dimanganese boride (space group No. 140)
functional: PBEsol
N(E) within ~0.4 eV of E_F: 0.960 states/eV per atom

Ag3PdSc3O8 (space group No. 12), neutral vacant Sc site (Va_Sc) (site 1 of 2), 30 atoms per supercell
functional: PBEsol
theoretical largest energy gap near the Fermi level: 0.490 eV
theoretical E_LUMO − E_HOMO: 0.000 eV